{"formula": "Ga2AgCuSe4", "sg": "Aem2, No. 39", "xc": "r2SCAN meta-GGA", "formation energy [eV/atom]": -0.51}